Computed values

[r²SCAN] (10-14)-oriented Bi2 Hf3 Ta3 surface (R32, No. 155): work function = 3.64 eV
[r²SCAN] (2 1 0)-oriented Ca1 Pd1 Sn1 surface (Pnma, No. 62): work function = 3.52 eV
[PBEsol] (1 2 1)-oriented Fe1 Li2 N2 surface (Ibam, No. 72): work function = 3.29 eV
[r2SCAN+rVV10] (1 0 1)-oriented As4 Bi1 Cd4 Tl1 surface (P2/m, No. 10): work function = 4.19 eV
[r²SCAN] (1 1 0)-oriented Al1 Be1 Rh2 surface (P4/mmm, No. 123): work function = 4.78 eV
[r²SCAN] (11-20)-oriented Al3 Ni2 Th1 surface (P6/mmm, No. 191), nonmagnetic calculation: work function = 4.11 eV
[PBEsol] (1 1 0)-oriented Fe4 N4 Na1 surface (I4/m, No. 87): work function = 2.11 eV
[r²SCAN] (1 0 1)-oriented orthorhombic MnCoSi surface (Pnma, No. 62): work function = 4.38 eV
[r²SCAN] (1 0 0)-oriented Mo2 O3 surface (P4/mbm, No. 127): work function = 5.65 eV
[r²SCAN] (1 0 1)-oriented H2 V1 surface (I4/mmm, No. 139): work function = 4.30 eV
[r2SCAN+rVV10] (1 0 0)-oriented Cl2 Mo1 O1 surface (C2/m, No. 12): work function = 4.99 eV
[r²SCAN] Ba2Sr3Si7 (P-62m), (10-10) surface: work function = 3.04 eV
[r2SCAN+rVV10] (0 0 1)-oriented C16 S2 Te1 surface (P-1, No. 2): work function = 3.75 eV
[r²SCAN] (0 3 2)-oriented Ni13 Pt2 surface (P-1, No. 2): work function = 4.83 eV
[r²SCAN] PaRu3B (Pm-3m), (100) surface: work function = 3.53 eV
[r²SCAN] (10-14)-oriented Pd3 S2 surface (R32, No. 155): work function = 5.37 eV